Calculations on the (100) surface of Mg5La2Sc in I4/mmm (5.0 Å film) with MACE-MPA-0 (machine-learned potential) yield a surface energy of 0.73 J/m2.
With HSE06, we obtain for the neutral Ne interstitial (Ne<sub>i</sub>) in K<sub>2</sub>HSBr in P2<sub>1</sub>/m (40-atom host supercell) a largest shift of a host atom of 0.195 Å.
With r2SCAN+SOC, we obtain for TaNb2Mo3 in Pmma a density of states within about 0.4 eV of the Fermi level of 0.729 states/eV per atom.
Calculations on Tl<sub>2</sub>GeF<sub>6</sub> in Fm-3m with PBEsol yield a volume of 17.0 Å³/atom.